HSE06 (partly with r2SCAN force constants) + T-matrix run on c-boron nitride, F replacing N, charge-neutral (remark: not checked against measurements; from a small supercell, whose images affect the defect strongly; rough, as a distortion around the defect is nearly unstable) finished: f_res,min from the phonon scattering phase shifts, sharp or broad resonance = 4.8 THz